Simulation summary

| compound | case | theory | remark | quadrupole coupling C_Q of ¹⁷O [MHz] | field-gradient asymmetry η |
|---|---|---|---|---|---|
| low-density amorphous InGaZnO$_4$ (5.24 g/cm³) | O atom (bonded to 1 Ga and 2 Zn; 2.95 Å from the defect) at an O vacancy (charge +2; the missing O was bonded to 1 In, 1 Ga and 1 Zn; nearest metals Zn at 2.2 Å, Ga at 3.0 Å, Zn at 3.4 Å, In at 3.4 Å and Zn at 3.4 Å) | r2SCAN | such values missed their lab check; a learned potential made the glass; the structure isn't a minimum in HSE06; includes a lasting rearrangement of the glass | 5.29 | 0.28 |